PBEsol run on LaYCu2Sb4 [P4mm], -1.2% biaxial strain in the (110) plane (remark: doubtful) finished: energy relative to the unstrained structure = 3.441 meV per atom
MACE-MPA-0 (machine-learned potential) run on orthorhombic ordered Hf0.5Ti0.5VO4 [Cmm2], +2.4% axial strain along [100] at fixed cross-section finished: energy relative to the unstrained structure = 6.154 meV per atom, σ_uniaxial (tensile > 0) = 7.120 GPa
PET-OMat-S (machine-learned potential) run on cubic barium zirconate, +2.25% axial strain along [001] at fixed cross-section finished: energy relative to the unstrained structure = 6.285 meV per atom, σ_uniaxial (tensile > 0) = 5.652 GPa
PBE+D3(BJ) run on hexagonal MoSe4Ti [P-6m2], uniaxial [0001] strain of +2% finished: energy relative to the unstrained structure = 0.914 meV per atom, σ_uniaxial (tensile > 0) = 0.960 GPa